First-principles data

Ga substituting for Al in LaAg6Al2 in P4/mmm (1 in 8) was studied in DFT (r2SCAN), where its density of states within about 0.4 eV of the Fermi energy equals 0.404 states/eV per atom.
Within r²SCAN+D3(BJ)-ATM, hafnium incorporated on the molybdenum sublattice (Hf_Mo) in cubic Mo3Ir in Pm-3n, no. 223 (4.17% Hf) (remark: doubtful) is found to have a density of states within about 0.4 eV of the Fermi energy of 1.030 states/eV per atom.
NiB in Cmcm was studied in DFT (PBEsol), where its density of states within about 0.4 eV of the Fermi energy equals 0.309 states/eV per atom.
A neutral molybdenum antisite on the niobium site (Mo_Nb) in tetragonal Ta2NbMo3 in P4/mmm, no. 123 (24-atom cell) was studied in DFT (r2SCAN), where its density of states within about 0.4 eV of the Fermi energy equals 0.668 states/eV per atom.
A neutral vacant calcium site (Va_Ca) in tetragonal CaPdPtGe2 in I-4m2, no. 119 (25-atom cell) was studied in DFT (PBEsol), where its density of states within about 0.4 eV of the Fermi energy equals 0.506 states/eV per atom.
Within DFT (r2SCAN), gold incorporated on the platinum sublattice (Au_Pt) in cubic PtGaGe in F-43m, no. 216 (1 in 8) is found to have a density of states within about 0.4 eV of the Fermi energy of 0.275 states/eV per atom.
Within rMS-RPBEl, B2 NiMn in Pm-3m is found to have a density of states within about 0.4 eV of the Fermi energy of 0.554 states/eV per atom, a DOS spin polarization near E_F of -39.66 % and a maximum spin magnetic moment on a single atom of 3.782 Bohr magnetons.
A neutral vacant iron site (Va_Fe) in rhombohedral Fe3PtNi4 in R-3m, no. 166 (32-atom cell) was studied in DFT (r2SCAN), where its density of states within about 0.4 eV of the Fermi energy equals 0.741 states/eV per atom, its DOS spin polarization near E_F equals -64.32 %, its total spin magnetic moment of the cell equals 46.62 Bohr magnetons and its maximum spin magnetic moment on a single atom equals 3.151 Bohr magnetons.
Within rVV10, bismuth incorporated on the molybdenum sublattice (Bi_Mo) in triclinic W2TiMoTe8 in P1, no. 1 (1 in 4) is found to have a density of states within about 0.4 eV of the Fermi energy of 0.502 states/eV per atom.
Within DFT-LDA, Sb substituting for Ge in Sr3Ga2GeSi in C2 (1 in 5) is found to have a density of states within about 0.4 eV of the Fermi energy of 0.336 states/eV per atom.
Within r²SCAN+rVV10, trigonal NiCu3Al2 in P3m1, no. 156 is found to have a density of states within about 0.4 eV of the Fermi energy of 0.495 states/eV per atom.
Within DFT (r2SCAN), Zr2VCN2 in P3m1 is found to have a density of states within about 0.4 eV of the Fermi energy of 0.402 states/eV per atom.
A neutral vacant hafnium site (Va_Hf) (next to 5 Ge, 6 Hf and 4 Ti) in orthorhombic ordered Hf2.5Ti2.5Ge3 in Amm2, no. 38 (32-atom cell) was studied in DFT (PBEsol), where its density of states within about 0.4 eV of the Fermi energy equals 0.607 states/eV per atom.
hexagonal W2Cr2CN3 in P-6m2, no. 187 was studied in AM05, where its density of states within about 0.4 eV of the Fermi energy equals 0.557 states/eV per atom.
SrMgAg in Pnma was studied in HSEsol, where its density of states within about 0.4 eV of the Fermi energy equals 0.444 states/eV per atom.
Nickel incorporated on the iridium sublattice (Ni_Ir) (next to 12 Ir) in hexagonal RuIr in P-6m2, no. 187 (6.25% Ni) was studied in hybrid DFT (HSE06), where its density of states within about 0.4 eV of the Fermi energy equals 0.731 states/eV per atom.